{"formula": "GaMg₃N₃", "sg": "R3m", "xc": "HSE06 hybrid DFT", "calculated least direct gap [eV]": 2.47, "density [g/cm³]": 3.63, "energy above competing phases [meV/atom]": 50}
{"formula": "Lu₃Se₅TeY", "sg": "P1", "xc": "HSE06 hybrid DFT", "calculated least direct gap [eV]": 2.29}
{"formula": "N₂NdPm", "sg": "R-3m", "xc": "HSE06 hybrid DFT", "remark": "4f levels left out", "calculated least direct gap [eV]": 0.67}
{"formula": "AgAl₂NaS₄", "sg": "Pc", "xc": "HSE06 hybrid DFT", "calculated least direct gap [eV]": 3.94}
{"formula": "NaTl2IrF6", "sg": "Fm-3m", "xc": "HSE06 hybrid DFT", "calculated least direct gap [eV]": 3.65}
{"formula": "I₄K₂Pd", "sg": "P4/mmm", "xc": "r2SCAN+rVV10", "calculated least direct gap [eV]": 1.05}
{"formula": "BeO₄SiZn", "sg": "I2₁2₁2₁", "xc": "HSE06 hybrid DFT", "calculated least direct gap [eV]": 6.08}
{"formula": "PbB2O3F2", "sg": "P-3", "xc": "HSE06 hybrid DFT", "calculated least direct gap [eV]": 6.53}